Calculated properties

crystal  system  functional  remark  greatest depth of the Ar (below the host's highest atom, negative above it) [Å]  closest approach of the projectile to any H atom [Å]  closest approach of the projectile to any O atom [Å]  closest approach of the projectile to any Si atom [Å]  greatest recoil energy of any of the slab's O atoms [eV]  greatest recoil energy of any of the slab's Si atoms [eV]
a-SiO$_{2}$ with 1.4 free OH/nm²  one impact of a neutral 50 eV Ar atom, polar angle 30° from the surface normal, flight line 1.65 Å from O 0.6 Å down from the top and 1.90 Å from Si 1.2 Å down from the top, slab temperature 0 K  r²SCAN molecular dynamics  one trajectory, not a mean; a learned potential made the glass  5.39  2.90  1.70  1.48  5.62  7.12